Computed values

Compound	Symmetry	System	Method	Remark	Result
SrO3	Aea2, #41	-	r²SCAN	-	modulus of elasticity in shear 20 GPa; Young's modulus of elasticity 54 GPa
Ir4Si3As	Cmc21, #36	-	r²SCAN	-	total magnetic moment per atom 0.00 μ_B/atom
Mg2GaSbN4	I-42m, #121	(1 1 2) surface plane	r²SCAN	may be polar	E_surf 1.58 J/m²
AgThNTe	P4/nmm, #129	-	r²SCAN	-	modulus of elasticity in shear 41 GPa; Young's modulus of elasticity 103 GPa